Simulation summary

Calculations on the point defect Pt_Si in 4H-silicon carbide (4H polytype, charge -2, spin 1, on the hexagonal site of Si, about C3v symmetry, nucleus: Si with 4 C at 1.82 to 1.91 Å, 3.1 Å from the atom with the most spin, mean of 3 alike) with HSE06 hybrid DFT (remark: the ground state is unsure; the isotropic part lacks core polarization) yield an isotropic ²⁹Si hyperfine coupling a of 4.58 MHz and an axial ²⁹Si hyperfine coupling b (A∥ = a + 2b) of -0.39 MHz.

Calculations on Au_Si–S_Si in diamond cubic silicon (Fd-3m, cubic) (charge +1, spin 1, about C3v symmetry, nucleus: Si with 3 Si at 2.33 to 2.34 Å and 1 Au at 2.40 Å, 2.4 Å from the atom with the most spin, mean of 3 alike) with DD-PBE0 on HSE06 geometries (remark: the ground state is unsure; the isotropic part lacks core polarization) yield an isotropic ²⁹Si hyperfine coupling a of -42.3 MHz and an axial ²⁹Si hyperfine coupling b (A∥ = a + 2b) of -13.9 MHz.